Calculated properties

When BaSiOS2 (P21) is calculated with r2SCAN+rVV10, the net magnetic moment μ is 0.0 μB/atom.